Simulation summary

Formula & Space group & Theory & Theoretical max. energy gap near E$_{F}$ [eV] & Theoretical electronic gap between occupied and empty levels [eV] \\
\hline
WMo3Se2Te6 & Imm2 & LDA & 0.718 & 0.718 \\